Q: What does DFT-HSE06 give for MgZnSnIrSbO8 [P212121]?
A: The formation energy is -1.52 eV per atom.

Task: estimate the r2SCAN+rVV10 result for Zn<sub>6</sub>As<sub>3</sub>Br<sub>2</sub>Cl [#55].
Answer: formation energy -0.54 eV per atom

Q: What does DFT-r2SCAN give for WSn<sub>3</sub>O<sub>6</sub> [#166]?
A: The formation energy is -1.63 eV per atom.

Task: estimate the DFT-r2SCAN result for Zn<sub>9</sub>Mg<sub>34</sub>Nd<sub>3</sub>Ca<sub>9</sub>Li<sub>3</sub> [#160].
Answer: formation energy -0.14 eV per atom

Task: estimate the DFT-r2SCAN result for SnCs<sub>2</sub>TeSe<sub>2</sub> [#12].
Answer: formation energy -1.04 eV per atom

Task: estimate the DFT-r2SCAN result for CdInAlO4 [P4122].
Answer: formation energy -2.20 eV per atom

Task: estimate the DFT-r2SCAN result for Zr<sub>2</sub>Cu<sub>3</sub>LiO<sub>6</sub> [#12].
Answer: formation energy -2.27 eV per atom

Q: What does r2SCAN+D4 give for WS2 [P-62c]?
A: The formation energy is -0.91 eV per atom.
When WS2 (hexagonal, P63/mmc) is measured, the formation enthalpy is -259.4 kJ/mol (298 K).

Task: estimate the r2SCAN+rVV10 result for SnAu<sub>2</sub>ZnTe<sub>4</sub> [#121].
Answer: formation energy -0.15 eV per atom

Task: estimate the r2SCAN+rVV10 result for Zn26SnTe27 [P3m1].
Answer: formation energy -0.50 eV per atom

Task: estimate the DFT-PBEsol result for TlCdHgNbZr<sub>4</sub>B<sub>8</sub> [#156].
Answer: formation energy -0.78 eV per atom

Task: estimate the DFT-r2SCAN result for ordered Na<sub>2.5</sub>Li<sub>0.5</sub>O<sub>5</sub>S [#107].
Answer: formation energy -1.80 eV per atom